DFT results

Formula; Space group; expt.; Method; Calculated band gap [eV]
NbTaO2N2; P-1, no. 2; -; DD-r²SCANH with spin-orbit coupling; 2.87
Be2MgN2; Pnma, no. 62; -; HSE06; 5.32
LuNaO2; C2, no. 5; -; r2SCAN; 4.50
Ti2AlNaO6; R-3, no. 148; -; HSE06; 4.94
ThTeF2; R3m; -; HSE06; 2.92
CuPN2; I-42d; -; r2SCAN; 2.13
Cu2La3Si4; P-62m, no. 189; -; r2SCAN; 0.00
LaGa2; P6/mmm; band gap = 0 eV (a metal, no gap); PBE; 0.00